{"formula": "ordered Ge0.125Si0.875", "sg": "No. 13", "case": "neutral Ge_i, 32-atom simulation cell, Si-rich chemical potentials", "xc": "r2SCAN", "formation energy [eV]": 4.0}